Calculated properties

## Mo in Im-3m, randomly placed W atoms on Mo sites, 6.0 per 100 lattice sites
DFT (PBEsol) results
typical d_NN(W–W): 3.20 angstrom
typical interatomic distance from tungsten to the closest molybdenum atom: 2.70 angstrom
typical d_NN(Mo–Mo): 2.70 angstrom